Calculated properties

Q: What does rev-vdW-DF2 give for CH3CCHC_ads on rhodium (111)?
A: The net Bader charge on the adsorbate is -0.41 e, the work function change on adsorption (one adsorbate per 1.01 nm²) is -0.65 eV and the highest harmonic wavenumber of the adsorbate is 2999 cm-1.

Q: What does transition-state theory on CCSD(T)//PBE0-D3(BJ) give for the gas-phase reaction Ir(MeCp)(chd) + HF → IrF(chd) + MeCpH (chd: 1,3-cyclohexadiene) (remark: not checked against measurements; the saddle lies below the separated products; the barrier from the reactants' complex may be much higher)?
A: The log10 of the rate per molecule in s⁻¹ under 100 Pa of the co-reactant (200 °C) is -13.6, the log10 of the rate per molecule in s⁻¹ under 100 Pa of the co-reactant (300 °C) is -10.7 and the log10 of the rate per molecule in s⁻¹ under 100 Pa of the co-reactant (400 °C) is -8.7.

Task: estimate the scalar-relativistic r2SCAN result for a neutral Ti atom interacting with a neutral Bi atom in vacuum (lowest electronic state identified).
Answer: highest occupied orbital energy (2.2 Å apart) -4.26 eV and highest occupied orbital energy (2.4 Å apart) -4.21 eV

Q: What does PBEsol on HSE06 geometries give for arsenic incorporated on the silicon sublattice complexed with aluminum incorporated on the silicon sublattice in low quartz (silica) (charge -1, spin 1/2, about C1 symmetry, nucleus: Al with 4 O at 1.72 to 1.75 Å, part of the defect, 3.15 Å from the atom with the most spin) (remark: this charge is never the stable one; the isotropic part lacks core polarization)?
A: The isotropic ²⁷Al hyperfine coupling a is -1.19 MHz and the axial ²⁷Al hyperfine coupling b (A∥ = a + 2b) is -0.32 MHz.